First-principles data

We ran r2SCAN on an O atom (bonded to 1 Ga and 2 Zn; 2.66 Å from the defect) at interstitial H (charge -1; as a hydroxyl; nearest metals Zn at 2.6 Å, In at 2.7 Å, Ga at 2.7 Å, Zn at 2.8 Å and Ga at 2.9 Å) in InGaZnO₄ in a low-density amorphous state at 4.75 g/cm³ (remark: not checked against measurements; a learned potential made the glass; metals trap two of the electrons, and in HSE06 such forms are almost never as stable as charge +1; includes a lasting rearrangement of the glass; without the cell's charged background, about 0.2 eV higher per unit of positive charge; with the core hole its sign may differ) and found that its initial-state O 1s core-level shift (CLS) from the mean O binding energy in the defect-free film is -0.48 eV and its initial-state oxygen 1s core-electron binding energy minus that of the same atom without the defect is -0.23 eV.